According to r2SCAN0, Y8RuSi7O28 (Cm, no. 8) has a theoretical VBM–CBM gap of 4.28 eV.
At the r2SCAN level, Y2Mo2C3 (C2/m, no. 12) shows a theoretical VBM–CBM gap of 0.00 eV.